Calculated properties

formula; case; functional; remark; result
non-crystalline Ta3N5; reaction Ta-N + HF → Ta-F + H-N of one molecule with one Ta-N bond, lowest located in a site search for this bond type; r2SCAN on r2SCAN+rVV10 geometries; "the same calculation in r2SCAN+rVV10 missed its lab check on reaction energies; a learned potential made the glass; the search is unsure in glasses with a metal; the attacked bond doesn't fully break"; overall reaction energy from the free gas molecule and guest-free glass to the product (negative if downhill) -1.75 eV
reaction CHNH* → HCN* + H* on Si-terminated ZrSi2(021) (axes c < a < b); -; r2SCAN+rVV10//rev-vdW-DF2; not checked against measurements; Δ_rE for separately adsorbed species -0.15 eV
AlHBr2_ad → AlHBr_ad + Br_ad on Al-terminated γ-TiAl (110); -; RPBE//rev-vdW-DF2; this method puts whole depositions too far uphill; Δ_rE for separately adsorbed species 0.22 eV
bare Ru(0001); "reaction Ru(tmm)(CO)3 → Ru(tmm)(CO)2* + CO* (Ru(tmm)(CO)3 = tricarbonyl(trimethylenemethane)ruthenium) at a full inhibitor layer of trimethylamine (bound by NMe3 → C3H8N* + ½ H2; 3.2 per nm²), less one molecule per cell,, 1.57 nm² cell"; rev-vdW-DF2//r2SCAN+rVV10; "not checked against measurements; the inhibitors move aside, over an unknown barrier"; ΔE_r for forming the adsorbed products from the non-interacting reactants -2.49 eV
amorphous SiO2; reaction Si-O + HF → Si-F + H-O of one molecule with one Si-O bond, at one 1.65 Å bond picked for a low product, with the attacked Si bonded to 4 O, and the leaving O to 2 Si at an angle of 157° to the bond; PBE0-D3(BJ) on r2SCAN+rVV10 geometries; "the same calculation in r2SCAN+rVV10 missed its lab check on reaction energies; a learned potential made the glass"; overall reaction energy from the free gas molecule and guest-free glass to the product (negative if downhill) -1.07 eV
reaction Mo((CH3)3CN)2(N(CH3)2)2* + O* → Mo((CH3)3CN)2(CH3NCH2)(N(CH3)2)* + OH* on Mo(111); -; RPBE//rev-vdW-DF2; this method puts whole depositions too far uphill; Δ_rE for separately adsorbed species -0.31 eV
bare C54-TiSi2(001); "reaction C4H10O3P* → C4H10O2P* + O* at a full inhibitor layer of butylphosphonic acid (bound by BuPO3H2 → PC4H10O3* + H*; 3.8 per nm²), 1.57 nm² cell"; optB88-vdW//r2SCAN+rVV10; "r2SCAN+rVV10 missed its lab check on layers' densities and losses; the products may lie far above their lowest places; the slab has a lower form"; reaction energy to the adsorbed products 0.29 eV
a-TiO2 with a surface OH coverage of 4.1 per nm²; reaction O-H* + MoO2Cl2 → O-MoOCl2(OH)*, simulation cell cross-section 1.46 nm²; optB88-vdW//r2SCAN+rVV10; "not checked against measurements; one patch of a glass that a learned potential made"; ΔE_r for forming the adsorbed products from the non-interacting reactants -1.11 eV